Ti2CN (space group I41/amd), Bi migration by the vacancy mechanism, an ordered alloy, on Ti's site, paired with a vacancy of Ti; RPBE on r2SCAN geometries (remark: not checked against measurements); Eb(solute–vacancy), with Eb > 0 for attraction: 0.39 eV
IrSi (space group Pnma), Mn migration by the vacancy mechanism, on Ir's site, paired with a vacancy of Ir, axes b < a < c; RPBE on r2SCAN geometries (remark: not checked against measurements); Eb(solute–vacancy), with Eb > 0 for attraction: 0.01 eV
B2Nb (space group P6/mmm), vacancy-assisted Zr migration, on the Nb sublattice, in a pair with one Nb vacancy; DFT-r2SCAN (remark: not checked against measurements; the ideal crystal is unstable in this method); Eb(solute–vacancy), with Eb > 0 for attraction: 0.02 eV